First-principles data

freestanding HfO₂ membrane with (111) faces and 10 cation layers, derived from the polar oIII polymorph (Pca2_1), polar axis: c, adsorbates: none
functional: r²SCAN+rVV10
remark: not checked against measurements
effective coordination number CN_eff for cation plane 1, starting from the surface with positive polarization charge: 5.6
effective coordination number CN_eff for cation plane 2, starting from the surface with positive polarization charge: 6.7
effective coordination number CN_eff for cation plane 3, starting from the surface with positive polarization charge: 6.6
effective coordination number CN_eff for cation plane 4, starting from the surface with positive polarization charge: 6.6
effective coordination number CN_eff for cation plane 5, starting from the surface with positive polarization charge: 6.6
effective coordination number CN_eff for cation plane 6, starting from the surface with positive polarization charge: 6.6